Q: What does r2SCAN+rVV10 give for the reaction Hf(NMe2)4 → Hf(NMe2)3* + NMe2* (Hf(NMe2)4 = tetrakis(dimethylamido)hafnium) at a full inhibitor layer of 1-octanethiol (bound by OctSH → C8H17S* + ½ H2; 6.1 per nm²), less one molecule per cell, on clean Cu(111) (1.48 nm² cell) (remark: not checked against measurements; a surface atom is drawn up, over an unknown barrier; from a constrained structure, not a true saddle; the inhibitors move aside, over an unknown barrier)?
A: The saddle-point energy relative to the isolated reactants is 6.23 eV and the surface reaction barrier starting from the adsorbed state is 6.84 eV.

Task: estimate the r2SCAN+rVV10 result for the reaction Ru(tmm)(CO)3 → Ru(tmm)(CO)2* + CO (Ru(tmm)(CO)3 = tricarbonyl(trimethylenemethane)ruthenium) at a full inhibitor layer of HCOOH (bound by HCOOH + NH2* → CHO2* + NH3; 4.3 per nm²) on amorphous Si₃N₄ film surface with NH₂ and NH site densities of 4.3 and 4.3 nm⁻², respectively (1.16 nm² cell) (remark: not checked against measurements; an unconfirmed saddle; its edge-sharing tetrahedra may be unusually reactive; one patch of a glass that a learned potential made; the slab has a lower form).
Answer: saddle-point energy relative to the isolated reactants 1.16 eV, surface reaction barrier starting from the adsorbed state 1.79 eV and increase in TS energy caused by the inhibitor, relative to the uninhibited surface, each at its best site 0.24 eV

Q: What does HSE06-D3(BJ)//r2SCAN+rVV10 give for the reaction Mo(CO)6 → Mo(CO)5* + CO at a full inhibitor layer of butyltrihydroxysilane (bound by Si(nBu)(OH)3 + H* → SiC4H11O2* + H2O; 2.8 per nm²), less one molecule per cell, on amorphous SiO₂ surface with an OH density of 4.1 nm⁻² (1.45 nm² cell) (remark: not checked against measurements; an unconfirmed saddle; one patch of a glass that a learned potential made; the slab has a lower form)?
A: The saddle-point energy relative to the isolated reactants is 0.51 eV, the surface reaction barrier starting from the adsorbed state is 1.35 eV and the increase in TS energy caused by the inhibitor, relative to the uninhibited surface, each at its best site is 0.26 eV.

Q: What does r2SCAN+rVV10 give for the reaction C5H14NSi* + H2 → SiMe3(NMe2) + H* at a full inhibitor layer of (dimethylamino)trimethylsilane (bound by SiMe3(NMe2) → SiC5H14N* + ½ H2; 1.9 per nm²) on clean Ru(0001) (1.57 nm² cell) (remark: this method missed its lab check on layers' densities and losses; a barrierless path may exist)?
A: The saddle-point energy relative to the isolated reactants is -0.13 eV and the maximum barrier from a local minimum on the reaction path is 1.01 eV.

Q: What does rev-vdW-DF2//r2SCAN+rVV10 give for the reaction Ru(tmm)(CO)3 → C7H5O3Ru* + H* (by C-H scission; Ru(tmm)(CO)3 = tricarbonyl(trimethylenemethane)ruthenium) on clean W(110) (1.13 nm² cell) (remark: r2SCAN+rVV10 missed its lab check on barriers)?
A: The saddle-point energy relative to the isolated reactants is -5.00 eV.

Task: estimate the r2SCAN+rVV10 result for the reaction O-H* + Ru(EtCp)2 → O-Ru(EtCp)* + EtCpH (Ru(EtCp)2 = bis(ethylcyclopentadienyl)ruthenium) at a full inhibitor layer of aniline (bound by aniline + OH* → C6H6N* + H2O; 4.5 per nm²) on amorphous Al2O3 with 7.2 OH per nm² (1.11 nm² cell) (remark: not checked against measurements; from a constrained structure, not a true saddle; one patch of a glass that a learned potential made; the slab has a lower form).
Answer: saddle-point energy relative to the isolated reactants 8.68 eV, surface reaction barrier starting from the adsorbed state 9.37 eV and increase in TS energy caused by the inhibitor, relative to the uninhibited surface, each at its best site 7.82 eV

Task: estimate the HSE06-D3(BJ)//r2SCAN+rVV10 result for the reaction [C2H5O]* + Ru(EtCp)2 → EtCp* + [C2H5O]Ru(EtCp) (Ru(EtCp)2 = bis(ethylcyclopentadienyl)ruthenium) at a full inhibitor layer of ethanol (bound by EtOH + OH* → C2H5O* + H2O; 5.6 per nm²) on Cu2O(100) with 5.6 bridging OH per nm² (a model of copper's native oxide) (1.43 nm² cell) (remark: not checked against measurements; from a constrained structure, not a true saddle).
Answer: saddle-point energy relative to the isolated reactants 5.60 eV and surface reaction barrier starting from the adsorbed state 6.20 eV

Task: estimate the r2SCAN+rVV10 result for the reaction O-H* + MoOCl4 → O-MoCl4(OH)* on TiN(111) + 1 ML O (next-layer N sites) + 1/3 ML H (on O) (0.93 nm² cell) (remark: this method missed its lab check on barriers).
Answer: saddle-point energy relative to the isolated reactants -1.66 eV

Task: estimate the optB88-vdW//r2SCAN+rVV10 result for the reaction O-H* + HfCl4 → O-HfCl3* + HCl at a full inhibitor layer of hexanethiol (bound by HexSH + OH* → C6H13S* + H2O; 4.2 per nm²), less one molecule per cell, on amorphous HfO₂ surface with an OH density of 6.7 nm⁻² (1.19 nm² cell) (remark: not checked against measurements; a higher saddle may lie on the way; an unconfirmed saddle; one patch of a glass that a learned potential made).
Answer: saddle-point energy relative to the isolated reactants -1.19 eV, surface reaction barrier starting from the adsorbed state 0.62 eV and increase in TS energy caused by the inhibitor, relative to the uninhibited surface, each at its best site 0.30 eV

Q: What does rev-vdW-DF2 on r2SCAN+rVV10 geometries give for the reaction Si-O + NH3 → Si-NH2 + H-O of one molecule with one Si-O bond in Si₄O₅N₂ (amorphous) (lowest found in a search over such bonds) (remark: barely checked against measurements; a learned potential made the glass; probably about 0.2 eV too low, to judge by coupled cluster on molecules)?
A: The ETS (vs. free gas + empty glass) is 0.43 eV.